Computed values

Within GGA-PBE, the (110) surface of ScVMnCo [P4mm] (4.1 Å film) (remark: doubtful: it includes the strain energy of another functional's geometry) is found to have a surface energy σ of 1.85 J/m². A neutral vacancy on the gallium sublattice (site 1 of 2) in Ga2Al2BP5 [Cm] (30-atom cell, from the pure elements) was studied in MACE-MPA-0+D3(BJ) (machine-learned potential), where its defect formation energy equals 2.75 eV.